First-principles data

bare Ru(0001), ordered monolayer of the sulfonic acid C4H10O3S (R-SO3H → RSO3* + ½ H2, R = butyl), 3.17 molecules per nm², 1 per cell
functional: r²SCAN+rVV10 on rev-vdW-DF2 geometries
remark: not checked against measurements
reaction energy per molecule (from the uncoated surface and the gas, negative if favourable): -2.38 eV
work function of the uncoated surface: 5.17 eV

unfunctionalized TiN(100), ordered monolayer of the carboxylic acid C13H10O2 (R-COOH → RCOO* + ½ H2, R = biphenyl-4-yl), 3.2 molecules per nm², 2 per cell
functional: r²SCAN+rVV10 on rev-vdW-DF2 geometries
remark: not checked against measurements
reaction energy per molecule (from the uncoated surface and the gas, negative if favourable): -3.10 eV
work function of the uncoated surface: 2.79 eV

bare Cu(111) surface, ordered monolayer of the alcohol C18H38O (R-OH → RO* + ½ H2, R = octadecyl), 5.21 molecules per nm², 2 per cell
functional: rev-vdW-DF2
remark: not checked against measurements
reaction energy per molecule (from the uncoated surface and the gas, negative if favourable): -1.54 eV
reaction energy per area (from the uncoated surface and the gas, negative if favourable): -8.0 eV/nm²
work function of the uncoated surface: 5.07 eV

adsorbate-free monoclinic ZrO₂(1̄11) surface, ordered monolayer of the carboxylic acid C11H5F17O2 (R-COOH → RCOO* + H*, R = 1H,1H,2H,2H-perfluorodecyl, H* on a surface anion), 2.25 molecules per nm², 1 per cell
functional: BEEF-vdW on rev-vdW-DF2 geometries
remark: not checked against measurements
reaction energy per molecule (from the uncoated surface and the gas, negative if favourable): -2.69 eV

bare Mo(110) surface, ordered monolayer of the phosphonic acid C2H7O3P (R-PO(OH)2 → RPO3H* + ½ H2, R = ethyl), 4.09 molecules per nm², 2 per cell
functional: rev-vdW-DF2
remark: not checked against measurements
reaction energy per molecule (from the uncoated surface and the gas, negative if favourable): -2.83 eV
reaction energy per area (from the uncoated surface and the gas, negative if favourable): -11.6 eV/nm²
work function of the uncoated surface: 4.84 eV

bare Ag(111), ordered monolayer of the thiol C8H18S (R-SH → RS* + ½ H2, R = octyl), 5.56 molecules per nm², 2 per cell
functional: BEEF-vdW on rev-vdW-DF2 geometries
remark: not checked against measurements; without the metal adatoms that real thiolates bind
reaction energy per molecule (from the uncoated surface and the gas, negative if favourable): -0.76 eV

unfunctionalized Cu₂O(111), ordered monolayer of the sulfonic acid C12H26O3S (R-SO3H → RSO3* + H*, R = dodecyl, H* on a surface anion), 3.23 molecules per nm², 1 per cell
functional: rev-vdW-DF2
remark: not checked against measurements; a non-stoichiometric surface may be more stable; includes a rearrangement of the surface
reaction energy per molecule (from the uncoated surface and the gas, negative if favourable): -2.95 eV
reaction energy per area (from the uncoated surface and the gas, negative if favourable): -9.5 eV/nm²

pristine α-Al₂O₃(0001), ordered monolayer of the carboxylic acid C3H6O2 (R-COOH → RCOO* + H*, R = ethyl, H* on a surface anion), 5.11 molecules per nm², 1 per cell
functional: r²SCAN+rVV10 on rev-vdW-DF2 geometries
remark: not checked against measurements
reaction energy per molecule (from the uncoated surface and the gas, negative if favourable): -2.45 eV

bare W(110) surface, ordered monolayer of the amine C12H27N (R-NH2 → RNH2*, R = dodecyl), 4.72 molecules per nm², 1 per cell
functional: optB88-vdW on rev-vdW-DF2 geometries
remark: not checked against measurements
reaction energy per molecule (from the uncoated surface and the gas, negative if favourable): -2.45 eV

bare Au(111) surface, ordered monolayer of the thiol C12H10S (R-SH → RS* + ½ H2, R = biphenyl-4-yl), 3.43 molecules per nm², 1 per cell
functional: optB88-vdW on rev-vdW-DF2 geometries
remark: not checked against measurements; without the metal adatoms that real thiolates bind; without the herringbone reconstruction
reaction energy per molecule (from the uncoated surface and the gas, negative if favourable): -1.49 eV

bare rutile TiO2(110), ordered monolayer of the thiol C8H18S (R-SH → RS* + H*, R = octyl, H* on a surface anion), 3.49 molecules per nm², 2 per cell
functional: rev-vdW-DF2
remark: not checked against measurements; sensitive to the slab's thickness; protons moved, so the layer isn't quite the equation's product
reaction energy per molecule (from the uncoated surface and the gas, negative if favourable): -1.41 eV
reaction energy per area (from the uncoated surface and the gas, negative if favourable): -4.9 eV/nm²

adsorbate-free monoclinic WO₃(001) surface, ordered monolayer of the thiol C12H23F3S (R-SH → RS* + H*, R = 12,12,12-trifluorododecyl, H* on a surface anion), 1.84 molecules per nm², 1 per cell
functional: rev-vdW-DF2
remark: not checked against measurements; protons moved, so the layer isn't quite the equation's product
reaction energy per molecule (from the uncoated surface and the gas, negative if favourable): -1.84 eV
reaction energy per area (from the uncoated surface and the gas, negative if favourable): -3.4 eV/nm²

bare monoclinic HfO2(-111), ordered monolayer of the thiol C8H18S (R-SH → RS* + H*, R = octyl, H* on a surface anion), 2.29 molecules per nm², 1 per cell
functional: optB88-vdW on rev-vdW-DF2 geometries
remark: not checked against measurements
reaction energy per molecule (from the uncoated surface and the gas, negative if favourable): -2.45 eV

bare Co(0001) surface, ordered monolayer of the phosphonic acid C6H7O3P (R-PO(OH)2 → RPO3* + H2, R = phenyl), 3.17 molecules per nm², 1 per cell
functional: BEEF-vdW on rev-vdW-DF2 geometries
remark: not checked against measurements
reaction energy per molecule (from the uncoated surface and the gas, negative if favourable): -1.04 eV
work function of the uncoated surface: 5.14 eV

α-cristobalite SiO2(101) with 4.9 single silanols per nm², ordered monolayer of the aminosilane C15H35NSi (O-H* + R-SiMe2(NMe2) → O-SiMe2R* + HNMe2, R = undecyl), 2.45 molecules per nm², 2 per cell
functional: rev-vdW-DF2
remark: not checked against measurements
reaction energy per molecule (from the uncoated surface and the gas, negative if favourable): -1.52 eV
reaction energy per area (from the uncoated surface and the gas, negative if favourable): -3.7 eV/nm²

bare Ta(110) surface, ordered monolayer of the thiol C12H26S (R-SH → RS* + ½ H2, R = dodecyl), 5.21 molecules per nm², 2 per cell
functional: BEEF-vdW on rev-vdW-DF2 geometries
remark: not checked against measurements
reaction energy per molecule (from the uncoated surface and the gas, negative if favourable): -2.98 eV
work function of the uncoated surface: 5.01 eV

H-terminated Si(100)-(2×1) (one H per dimer atom), ordered monolayer of the alkyne C12H5F17 (Si-H* + R-C≡CH → Si-CH=CHR*, R = 1H,1H,2H,2H-perfluorodecyl), 3.38 molecules per nm², 2 per cell
functional: BEEF-vdW on rev-vdW-DF2 geometries
remark: not checked against measurements
reaction energy per molecule (from the uncoated surface and the gas, negative if favourable): -2.74 eV